Calculated properties

Formula, Symmetry, Case, Method, Remark, Result
"Ti5Si3-on-Ti5Si3(0001) thermal ALD (Si/Ti-terminated starting surface, TiI4 pulse then SiH4 pulse)", -, "doses: 10 Pa for 2 s then 100 Pa for 10 s, with 5 s purges", a mean-field microkinetic model on r²SCAN+rVV10//rev-vdW-DF2 (worse than guessing on published processes), "this model missed its lab check; self-limited growth, off the film's composition", net Si GPC at 400 °C 3.5 atoms/nm²; net Ti GPC at 400 °C 1.8 atoms/nm²
HfZrO4, "Pc, #7", "F substitutional on O complexed with a Ti substitutional on Hf (FO–TiHf), polar orthorhombic phase, Hf and Zr in alternate (001) planes, charge 0, spin 1/2, on the O site with 2 Hf and 1 Zr at a mean 2.11 Å, about C1 symmetry, nucleus: Ti with 6 O at 2.02 to 2.43 Å and 1 F at 2.15 Å, part of the defect and with the most spin", PBEsol on HSE06 geometries, -, Voronoi spin population of the atom 0.828 electrons
neutral Lu atom interacting with a neutral Re atom in vacuum, -, "unrestricted formalism, lowest electronic state obtained", scalar-relativistic CCSD(T), unlike r2SCAN's, number of unpaired electrons (nα − nβ) at r = 0.4 Å 0.00
amorphous In-Ga-Zn oxide (In:Ga:Zn = 1:4:1), -, "O atom (bonded to 3 Ga and 1 Zn; 3.03 Å from the defect) at interstitial H (charge -1; as H on metal; nearest metals In at 1.8 Å, In at 3.0 Å, Ga at 3.1 Å, Ga at 3.2 Å and Ga at 3.2 Å)", HSE06 on r²SCAN geometries, such values missed their lab check; a learned potential made the glass; usually not the lowest form at this charge; includes a lasting rearrangement of the glass, electric quadrupole coupling constant C_Q of the O-17 nucleus -2.00 MHz
non-crystalline In-Ga oxide of metal composition In:Ga = 2:1, -, "Ga atom (neighbours O at 1.90, 1.95, 1.97, 2.00, 2.14 and 2.22 Å; nearest metal Ga at 2.89 Å; 2.63 Å from the defect) at interstitial H (charge +1; as a hydroxyl; nearest metals In at 2.6 Å, Ga at 2.6 Å, In at 2.7 Å, In at 2.8 Å and In at 3.5 Å)", r²SCAN ΔSCF, "not checked against measurements; a learned potential made the glass; without the cell's charged background, about 0.2 eV higher per unit of positive charge", core-electron binding energy shift ΔCEBE of Ga 2p from the Ga mean in the defect-free film 0.19 eV
dissociation of adsorbed CH3CHCH2 into adsorbed CH3CHCH and H on the Al/Ru-terminated RuAl(110) surface, -, -, harmonic transition-state theory on optB88-vdW//rev-vdW-DF2, the same calculation in rev-vdW-DF2 missed its lab check on barriers, "log10 of the forward rate coefficient in s⁻¹ at 200 °C 11.1; log10 of the forward rate coefficient in s⁻¹ at 300 °C 11.5; log10 of the forward rate coefficient in s⁻¹ at 400 °C 11.7; log₁₀(k_−1/s⁻¹), reverse step, per site with θ = 1 for each reacting adsorbate, T = 300 °C 9.0; log₁₀ of the surface reaction probability per collision from the gas phase at 300 °C 0.0"
C, Fd-3m, "Mg on C's site next to Si on C's site, charge 0, atom: Mg with 9 C at 1.82 to 2.11 Å and 1 Si at 2.20 Å, part of the defect", HSE06 ΔSCF on r²SCAN geometries, "such values missed their lab check, which had only other elements; one k-point can split like atoms by about 0.3 eV; the frozen core may make Mg's shifts 10 to 20% too large", ΔEB(Mg 2p) relative to Mg_C (q = -2) 4.91 eV
B4 ZnO, -, "Ag substitutional on Zn complexed with a Zn-site vacancy (AgZn–VZn), M_tot = 0 μ_B at q = -1, M_tot = 1 μ_B at q = -2", r²SCAN + one-dimensional multiphonon theory with HSE06 coupling, "such values missed their lab check badly, and real capture can be far faster", "electron capture cross-section σn at 300 K via direct multiphonon emission, defect charge q = -1 before capture 2.1e-16 cm²"